First-principles data

BLYP+D3(BJ) gives KNaLiLaI6 [R3] an energy of mixing from KNa2LaI6 and KLi2LaI6 in the R3 structure of 1.095 meV/atom.